We ran PBE+D3(BJ) on Ga3AlP4 (space group Pmm2) (-3% uniaxial strain along [001], other dimensions held) and found that its hole eff. mass (directional harmonic avg.) is 0.263 m_0, its strain energy per atom is 7.906 meV per atom and its stress along the uniaxial loading direction (positive for tension) is -4.060 GPa. When SnGe3TeSe3 (space group Pm) is calculated with rVV10, the hole eff. mass (directional harmonic avg.) is 0.402 m_0, the isotropic shear modulus μ (Hill approximation) is 12.97 GPa, the VRH-averaged elastic modulus E is 33.52 GPa and the Poisson's ratio from the Hill-averaged bulk and shear moduli is 0.292. We ran r²SCAN on CdBeZn2Se2Te2 (space group Cmm2) and found that its hole eff. mass (directional harmonic avg.) is 0.306 m_0. When ordered CuIn0.5Al0.5S2 (space group #164) is calculated with r2SCAN+D3(BJ), the hole eff. mass (directional harmonic avg.) is 0.746 m_0. We ran DFT-LDA on Pb3ZnSSe3 (space group #160) and found that its hole eff. mass (directional harmonic avg.) is 0.559 m_0. We ran LAK on InAlO3 (space group R3c) and found that its hole eff. mass (directional harmonic avg.) is 2.829 m_0. When ordered Ga0.5Al0.5N (space group #156) ((0001)-plane biaxial strain: +2%, cell clamped out of plane) is calculated with GGA-PBEsol, the hole eff. mass (directional harmonic avg.) is 0.596 m_0, the strain energy per atom is 12.66 meV per atom and the average in-plane stress (tensile positive) is 9.072 GPa. When ZnO (space group F-43m) (+3% biaxial strain in the (111) plane, other dimensions held) is calculated with r²SCAN, the hole eff. mass (directional harmonic avg.) is 0.546 m_0, the strain energy per atom is 21.64 meV per atom and the average in-plane stress (tensile positive) is 9.357 GPa. When unstrained ZnO (P63mc) is measured, the hole mass is 0.59 m_e (overall value). We ran LDA (VWN) on 3C-SiC (space group #216) (uniaxial strain ε = +3% along [110]) and found that its hole eff. mass (directional harmonic avg.) is 0.497 m_0. Measurements on unstrained SiC (3C, F-43m) find a hole mass of 0.45 m_e. When a sheet of MoSeTe (-0.75% uniaxial strain in its plane, at right angles to a shortest lattice vector) is calculated with revPBE, the hole eff. mass (directional harmonic avg.) is 0.822 m_0, the strain energy per atom is 0.602 meV per atom and the 2D uniaxial stress σ (positive in tension) is -0.666 N/m. When ordered Mg0.2Zn0.8S (space group #160) ((0001) in-plane biaxial strain of +2%) is calculated with DFT-LDA, the hole eff. mass (directional harmonic avg.) is 0.459 m_0, the strain energy per atom is 6.848 meV per atom and the average in-plane stress (tensile positive) is 2.948 GPa. We ran GGA-PBE on Sn2Ge3SiN8 (space group Pm) (-1% biaxial strain in the (001) plane) (remark: doubtful) and found that its hole eff. mass (directional harmonic avg.) is 1.539 m_0. When ordered Ba0.5Ca0.5Mg2P2 (space group #10) ((100) in-plane biaxial strain of +2%) is calculated with PBE+D3, the hole eff. mass (directional harmonic avg.) is 0.313 m_0. When Ta2O5 (space group #59) (uniaxial strain ε = +2.25% along [010]) is calculated with GGA-PBEsol, the hole eff. mass (directional harmonic avg.) is 2.224 m_0, the strain energy per atom is 5.398 meV per atom and the stress along the uniaxial loading direction (positive for tension) is 5.721 GPa. When cubic perovskite CaZrO3 (at p = 1.5 GPa) is calculated with RPBE (remark: doubtful), the hole eff. mass (directional harmonic avg.) is 1.309 m_0. We ran PBE+D2 on ZnSnO2 (space group P4mm) (at 1.5 GPa) (remark: doubtful) and found that its hole eff. mass (directional harmonic avg.) is 0.760 m_0. When YAlGa2N4 (space group I-4) (-1.6% uniaxial strain along [001]) is calculated with r²SCAN, the hole eff. mass (directional harmonic avg.) is 1.678 m_0, the strain energy per atom is 0.773 meV per atom and the stress along the uniaxial loading direction (positive for tension) is -1.131 GPa. We ran r2SCAN+rVV10 on a nanosheet of ScTeCl (-1% uniaxial strain along the shortest lattice vector) and found that its hole eff. mass (directional harmonic avg.) is 1.638 m_0. When Tl3ClBr2 (space group #187) is calculated with GGA-PBEsol, the hole eff. mass (directional harmonic avg.) is 0.328 m_0, the isotropic shear modulus μ (Hill approximation) is 5.87 GPa, the VRH-averaged elastic modulus E is 16.14 GPa, the C11 is 23.02 GPa and the C12 is 18.02 GPa. When Cd2P2O7 (space group C2/m) (at 3 GPa) is calculated with r²SCAN, the hole eff. mass (directional harmonic avg.) is 1.406 m_0. We ran DFT-LDA on AlBNAs (space group #187) and found that its hole eff. mass (directional harmonic avg.) is 0.155 m_0. We ran TASK on Cd2BeS2Se (space group #44) and found that its hole eff. mass (directional harmonic avg.) is 0.439 m_0. When ordered Ga0.125Al0.875N (space group #156) is calculated with LAK, the hole eff. mass (directional harmonic avg.) is 0.812 m_0. When ScInGaN3 (space group #156) is calculated with WC, the hole eff. mass (directional harmonic avg.) is 0.671 m_0. We ran PBE+D3 on Ge2N2O (space group #36) ((001) in-plane biaxial strain of +1.5%) (remark: doubtful) and found that its hole eff. mass (directional harmonic avg.) is 1.668 m_0. We ran r2SCAN+D3(BJ) on AsCl3 (space group P212121) (remark: doubtful) and found that its hole eff. mass (directional harmonic avg.) is 3.426 m_0. We ran revPBE on B2CS (space group #160) and found that its hole eff. mass (directional harmonic avg.) is 0.422 m_0. When α-AgSbS2 (space group C2/c) (+0.75% uniaxial strain along [001]) is calculated with GGA-PBE, the hole eff. mass (directional harmonic avg.) is 1.035 m_0, the strain energy per atom is 0.122 meV per atom and the stress along the uniaxial loading direction (positive for tension) is 0.230 GPa. When MgFBr (space group P63/mmc) (-1.2% uniaxial strain along [1-100]) is calculated with LAK, the hole eff. mass (directional harmonic avg.) is 1.585 m_0, the strain energy per atom is 0.075 meV per atom and the stress along the uniaxial loading direction (positive for tension) is -0.030 GPa. When a sheet of ScFeCl6 (+1% biaxial strain in its plane) is calculated with GGA-PBE (remark: doubtful), the hole eff. mass (directional harmonic avg.) is 4.853 m_0. When ordered Cs0.5Li0.5NbO3 (space group #155) is calculated with GGA-PBEsol (remark: doubtful), the hole eff. mass (directional harmonic avg.) is 1.529 m_0. We ran GGA-PBEsol on Zr3Ge3N8 (space group #166) and found that its hole eff. mass (directional harmonic avg.) is 0.670 m_0, its isotropic shear modulus μ (Hill approximation) is 75.95 GPa, its VRH-averaged elastic modulus E is 202.9 GPa, its C11 is 318.3 GPa and its C12 is 151.8 GPa.